tetragonal CuFr5O2Te (space group P4/mmm)
functional: PBEsol
volume: 38 A^3/atom